Task: estimate the DFT (PBEsol) result for Cl incorporated on the O sublattice (site 1 of 2) in In2Cu3ScO6 (C2/m) (1 in 18).
Answer: calculated widest band gap in the vicinity of the Fermi level 0.827 eV and calculated HOMO-LUMO gap 0.000 eV